[r²SCAN+rVV10] polar orthorhombic (Pca21) HfO2 with Ba on 6.25% of the cation sites and compensating vacancies on 3.12% of the O sites, (111)-oriented film at 0% biaxial strain, single Hf30Ba2O62 special quasirandom structure: Ba effective coordination number = 6.7, d_mean(Ba), bond length = 2.599 Å, Hf effective coordination number = 6.5, d_mean(Hf), bond length = 2.125 Å, O effective coordination number = 3.2, d_mean(O), bond length = 2.125 Å